Computed values

Within r²SCAN with spin-orbit coupling, self-consistent, AuFeCs2F6 (Fm-3m) is found to have a MCA constant K from self-consistent r2SCAN calculations of -0.18 MJ/m³ and a self-consistent r2SCAN magnetic anisotropy energy per magnetic atom of -0.202 meV.